First-principles data

Y2OS2 [Ibam]
functional: mBEEF
reciprocal of the direction-averaged inverse hole effective mass: 0.546 m0